{"compound": "V₂IrBaO₈", "space_group": "P3̄", "method": "HSE06 hybrid DFT", "largest absolute integrated magnetization in any Ir atomic sphere [μ_B]": 0.49}
{"compound": "K2CuF4", "space_group": "Cmce", "method": "HSE06 hybrid DFT", "calculated direct band gap [eV]": 4.67}
{"compound": "Bi4Se5S", "space_group": "C2/m", "method": "r2SCAN+rVV10", "main component Vzz of the EFG tensor at S [×10²¹ V/m²]": -6.12, "sulfur electric field gradient (EFG) asymmetry parameter": 0.04, "modulus of the sulfur nuclear quadrupole coupling e²Qq/h [MHz]": 10.3, "highest ν_NQR(S) [MHz]": 5.14}
{"compound": "C₂H₅LiS", "space_group": "P2₁/c", "method": "r2SCAN+rVV10", "2p-projected electron count per C site in the occupied bands": 3.6, "C 2p-band center vs. VBM (occupied states) [eV]": -4.58, "1s-projected electron count per H site in the occupied bands": 0.6, "H 1s-band center vs. VBM (occupied states) [eV]": -5.73, "3p-projected electron count per S site in the occupied bands": 4.2, "S 3p-band center vs. VBM (occupied states) [eV]": -3.21}
{"compound": "PtCu₃O₆", "space_group": "R3", "method": "r2SCAN meta-GGA", "elastic tensor component C11 [GPa]": 307, "elastic tensor component C12 [GPa]": 172, "elastic tensor component C13 [GPa]": 153, "elastic tensor component C33 [GPa]": 270, "elastic tensor component C44 [GPa]": 69.1, "elastic tensor component C14 [GPa]": 3.3}
{"compound": "IrLa₄Te₂S", "space_group": "P2/m", "method": "r2SCAN+rVV10", "CIELAB lightness L*": 60, "colour parameter a*": -2, "color parameter b*": -10, "chroma in the CIE L*a*b* colour space": 10}
{"compound": "TiAuF₆", "space_group": "C2/m", "method": "r2SCAN+U+rVV10", "⟨V_Bader⟩(Au) [Å^3]": 18.8, "⟨V_Bader⟩(Ti) [Å^3]": 6.5, "⟨V_Bader⟩(F) [Å^3]": 13.8}
{"compound": "TlScSe4", "space_group": "P4/nbm", "method": "r2SCAN+rVV10", "DOS effective mass md* of the conduction band [m0]": 1.3, "Nc at 300 K [cm^-3]": 3.9e+19, "ΔE to next CB [eV]": 0.42, "mh* [m0]": 0.43, "mdh* [m0]": 1.2, "hole effective density of states (Nv) at 300 K [cm^-3]": 3.4e+19}